Simulation summary

With DFT (PBE), we obtain for Pb2ZrHfO6 [P4/mmm] a volume per atom of 15 A^3/atom.